calcium molybdenum oxide (CaMoO3) in Pnma, No. 62 by r²SCAN+U → net magnetic moment 0.00 μB per atom
HgCu2SiTe2S2 in C2, No. 5 by r2SCAN meta-GGA → net magnetic moment 0.00 μB per atom
lithium zinc oxide (Li2Zn3O4) in I-43m, No. 217 by r2SCAN meta-GGA → net magnetic moment 0.00 μB per atom
V-Mo compound VMo in Fd-3m, No. 227 by r2SCAN meta-GGA → net magnetic moment 0.00 μB per atom
barium copper telluride (BaCu4Te2) in Cmmm, No. 65 by GGA-PBEsol → net magnetic moment 0.00 μB per atom
thallium tin bromide (TlSn2Br5) in I4/mcm, No. 140 by r²SCAN+rVV10 → net magnetic moment 0.00 μB per atom
Zr3HfMgY2Li2N8 in P3m1, No. 156 by GGA-PBEsol → net magnetic moment 0.00 μB per atom
YFe3IrAs12 in R-3 by GGA-PBEsol → net magnetic moment 0.00 μB per atom
strontium bismuth oxide (Sr4BiO3) in R-3m, No. 166 by r²SCAN+rVV10 → net magnetic moment 0.00 μB per atom
Y4Rh7As6 in Im-3m by r2SCAN meta-GGA → net magnetic moment 0.00 μB per atom
beta-gallium(II) sulfide by r²SCAN+rVV10 → net magnetic moment 0.00 μB per atom
CsScSe2O6 in Pnma, No. 62 by r²SCAN+rVV10 → net magnetic moment 0.00 μB per atom
Hf4NH5 in R3m, No. 160 by r2SCAN meta-GGA → net magnetic moment 0.00 μB per atom
magnesium indium hydride (Mg4In3H2) in I4/mmm, No. 139 by GGA-PBEsol → net magnetic moment 0.00 μB per atom
yttrium aluminum nitride (YAl2N3) in Cmc21, No. 36 by r2SCAN meta-GGA → net magnetic moment 0.00 μB per atom
N2H8BiTeF3 in P3m1, No. 156 by optB86b-vdW → net magnetic moment 0.00 μB per atom
InSbS3 in Pnma, No. 62 by r²SCAN+rVV10 → net magnetic moment 0.00 μB per atom
Ni-Pd-Sn compound Ni2PdSn4 in R-3m, No. 166 by r2SCAN meta-GGA → net magnetic moment 0.00 μB per atom
barium calcium selenide (BaCa4Se5) in R-3m, No. 166 by r²SCAN+rVV10 → net magnetic moment 0.00 μB per atom
lead copper zinc oxide (Pb3Cu8ZnO8) in P2/c, No. 13 by r²SCAN+U → net magnetic moment 0.00 μB per atom
strontium copper arsenide (SrCu2As2) in I4/mmm, No. 139 by r2SCAN meta-GGA → net magnetic moment 0.00 μB per atom
ScAsSe2S in Pnma, No. 62 by r²SCAN+rVV10 → net magnetic moment 0.00 μB per atom
Nb2O3F3 in C2/c, No. 15 by r²SCAN+rVV10 (remark: the magnetic order is undecided) → net magnetic moment 0.00 μB per atom
magnesium telluride (MgTe8) in P1, No. 1 by r²SCAN+rVV10 → net magnetic moment 0.00 μB per atom
dysprosium tantalum nitride (DyTaN2) in Pnma, No. 62 by r2SCAN meta-GGA (remark: 4f moments left out) → net magnetic moment 0.00 μB per atom
calcium iridium nitride (Ca3IrN3) in Cmcm, No. 63 by r2SCAN meta-GGA → net magnetic moment 0.00 μB per atom
iron tantalum oxide (Fe7TaO12) in P1, No. 1 by r2SCAN meta-GGA → net magnetic moment 0.25 μB per atom
Al3CuSb2Te2 in Pmc21, No. 26 by r2SCAN meta-GGA → net magnetic moment 0.00 μB per atom
KY2CCl2 in P63/mmc by r2SCAN meta-GGA → net magnetic moment 0.00 μB per atom
In4Na12K4GeTe12 in I23, No. 197 by r2SCAN meta-GGA → net magnetic moment 0.00 μB per atom
ScGdNaKS4 in P2/m, No. 10 by r2SCAN meta-GGA (remark: the magnetic order is undecided) → net magnetic moment 0.88 μB per atom
Fe-Co-Ni-Pt compound FeCo2Ni3Pt3 in C2, No. 5 by r2SCAN meta-GGA → net magnetic moment 1.14 μB per atom